Simulation summary

Within PBE+D3(BJ), orthorhombic ZnSnN2 (Pna21) (remark: doubtful: it includes the strain energy of another functional's geometry) is found to have a formation energy of -0.04 eV per atom.
Within MACE-MPA-0 (machine-learned potential), trigonal indium aluminum arsenide (In2AlAs3) (P3m1, no. 156) is found to have a volume of 27.5 Å³ per atom.
monoclinic Ag-In compound AgIn (C2/m, no. 12) was studied in PBEsol (remark: doubtful), where its energy relative to the R-3m order equals -2.321 meV/atom.
orthorhombic ruthenium cobalt nickel silicide (RuCo3NiSi10) (Imm2, no. 44) was studied in rSCAN, where its theoretical band gap equals 0.00 eV.
In experiments on Zn (P63/mmc), the density is 7.14 g/cm³ (distorted hcp, 298 K) and a = 2.665, c = 4.947 Å (hcp, 298 K). Within PBE+D3(BJ), hcp Zn (P63/mmc, no. 194) is found to have a density of 7.618 g/cm³, a lattice constant a of 2.629 Å and a mean distance from the Zn site to its 12 nearest neighbours of 2.726 Å.
Within HSE06, cubic manganese selenide (MnSe) (Fm-3m, no. 225) (remark: not the ground state) is found to have a magnetic moment of 2.49 μB per atom.
Within PBE, trigonal ordered W0.375Mo0.625N (P3m1, no. 156) (+2% biaxial strain in the (0001) plane) (remark: doubtful: the average over energy may be far from the value at the Fermi level itself, and can even change the other way) is found to have a density of states within about 0.4 eV of the Fermi level of 0.389 states/eV per atom.
Within PBEsol, a sheet of HfTe3 is found to have a lattice constant a of 3.744 Å, a lattice constant b of 5.906 Å, a mean distance to the nearest neighbour of 2.903 Å and a height between the outermost atoms of 6.768 Å.
Within RPBE, hexagonal RbPb2PBr2 (P-6m2, no. 187) (+1% biaxial strain in the (0001) plane) is found to have an energy relative to the unstrained cell of 0.953 meV/atom and a mean in-plane stress, positive in tension of 0.438 GPa.
rhombohedral ordered In0.75Ga0.25Sb0.25As0.75 (R3m, no. 160) (+1% biaxial strain in the (0001) plane, other dimensions held) was studied in MACE-MPA-0 (machine-learned potential), where its energy relative to the unstrained cell equals 2.170 meV/atom and its mean in-plane stress, positive in tension equals 1.143 GPa.
orthorhombic strontium hafnium oxide (SrHfO3) (Amm2, no. 38) was studied in PBEsol, where its energy relative to the P4mm structure equals 0.04 meV/atom.
monoclinic Ir-Ni compound Ir7Ni (C2/m, no. 12) (+1.2% biaxial strain in the (100) plane) was studied in GFN1-xTB (tight binding), where its energy relative to the unstrained cell equals 5.012 meV/atom and its mean in-plane stress, positive in tension equals 3.682 GPa.
Within r2SCAN, tetragonal strontium lanthanum vanadium oxide (Sr2LaVO6) (I4/m, no. 87) is found to have a largest spin moment on one atom of 0.000 μB.
orthorhombic tin magnesium oxide (SnMgO2) (Aem2, no. 39) was studied in GLLB-SC (remark: doubtful), where its hole mass (harmonic mean over directions) equals 1.461 m_e.
Measurements on Si (Fd-3m) find a bulk modulus of 98.8 GPa (isothermal). Within LDA, c-Si is found to have a bulk modulus of 96 GPa.
BaAlGe (P-6m2) (+1.5% biaxial strain in the (0001) plane) was studied in PBEsol, where its density of states within about 0.2 eV of the Fermi level equals 0.567 states/eV per atom, its mean Fermi velocity equals 4.575 10⁵ m/s, its energy relative to the unstrained cell equals 4.647 meV/atom and its mean in-plane stress, positive in tension equals 1.704 GPa.